r²SCAN gives monoclinic FePS [P21/c, no. 14] (at 300 kelvin) a lattice thermal conductivity (a) of 62 W/(m K), a lattice thermal conductivity (b) of 64 W/(m K) and a lattice thermal conductivity (c) of 66 W/(m K).

r²SCAN predicts that MgIrF6 [P312] has a highest phonon frequency of 651 cm-1, a highest longitudinal phonon frequency at gamma of 651 cm-1, a mean phonon frequency of 303 cm-1, a Debye temperature of the mean phonon frequency of 581 K, a widest phonon gap of 33 cm-1 and a zero point energy of 56.3 meV/atom.

HSE06 + spin-orbit coupling predicts that CdZnSn2As4 [I-4] has a undoped Seebeck coefficient with scattering by density of states (300 K) of -720 μV/K, a undoped Seebeck coefficient with scattering by density of states (600 K) of -337 μV/K and a undoped Seebeck coefficient with scattering by density of states (900 K) of -213 μV/K.

r2SCAN+rVV10 gives rhombohedral tantalum(IV) selenide (TaSe2) [R-3m, no. 166] a mean on site force constant (Ta) of 179 N/m and a mean on site force constant (Se) of 154 N/m.

r2SCAN+U and HSE06 gives monoclinic SrMn4O8 [C2/m, no. 12] a highest polar longitudinal frequency of 717 cm-1.

r2SCAN + spin-orbit coupling gives holes in TmRh3C [Pm-3m] (remark: The undoped crystal's own electrons and holes change the coefficient by 10 μV/K or more up to 10²⁰ per cm³ at 300 K, up to 10²¹ at 600 K and up to 10²¹ at 900 K, and the second set's often at heavier doping and lower temperature too. Those values, of which some even have their sign reversed, hang on the overlap, and on giving electrons and holes the same relaxation time. r2SCAN can close a real gap. In the DFT code and without spin-orbit coupling, HSE06 gives these bands no gap) a Seebeck coefficient at 300 K (doping 1e+18 per cm³) of -11 μV/K, a Seebeck coefficient at 300 K (doping 1e+19 per cm³) of -11 μV/K, a Seebeck coefficient at 300 K (doping 1e+20 per cm³) of -9 μV/K and a Seebeck coefficient at 300 K (doping 1e+21 per cm³) of 38 μV/K.

HSE06 + spin-orbit coupling predicts that p-type conduction in monoclinic PdV2O6 [C2/c, no. 15] has a Seebeck coefficient at 900 K (doping 1e+18 per cm³) of 741 μV/K, a Seebeck coefficient at 900 K (doping 1e+19 per cm³) of 542 μV/K, a Seebeck coefficient at 900 K (doping 1e+20 per cm³) of 345 μV/K and a Seebeck coefficient at 900 K (doping 1e+21 per cm³) of 154 μV/K.

HSE06 + spin-orbit coupling predicts that electron carriers in orthorhombic BaCu2P4 [Fddd, no. 70] has a Seebeck coefficient at 600 K (doping 1e+18 per cm³) of -2 μV/K, a Seebeck coefficient at 600 K (doping 1e+19 per cm³) of -5 μV/K, a Seebeck coefficient at 600 K (doping 1e+20 per cm³) of -29 μV/K and a Seebeck coefficient at 600 K (doping 1e+21 per cm³) of -50 μV/K.

r²SCAN gives hexagonal barium aluminum borate difluoride (BaAl(BO3)F2) [P63/m, no. 176] an electronic permittivity of 2.67, an ionic permittivity of 6.32, a refractive index of 1.63, a birefringence of 0.040, a reflectance below the gap of 0.058 and an electronic polarisability of 8.27 Å³ per formula unit.

r²SCAN predicts that monoclinic Au3SnP7 [P21/m, no. 11] has a rms displacement at 298 K (P, a) of 0.079 Å, a rms displacement at 298 K (P, b) of 0.078 Å and a rms displacement at 298 K (P, c) of 0.078 Å.

HSE06 + spin-orbit coupling predicts that p-type conduction in rhombohedral zinc phosphorus triselenide (Zn2P2Se6) [R-3, no. 148] has a Seebeck coefficient at 600 K (doping 1e+18 per cm³) of 662 μV/K, a Seebeck coefficient at 600 K (doping 1e+19 per cm³) of 464 μV/K, a Seebeck coefficient at 600 K (doping 1e+20 per cm³) of 267 μV/K and a Seebeck coefficient at 600 K (doping 1e+21 per cm³) of 91 μV/K.

r²SCAN predicts that orthorhombic AgCuIn2Sn2S8 [Imm2, no. 44] has a largest shear thickness coupling k2 of 0.7 %, a largest clamped film e31f of 0.16 C/m² and a largest harvesting figure of 0.23 GPa.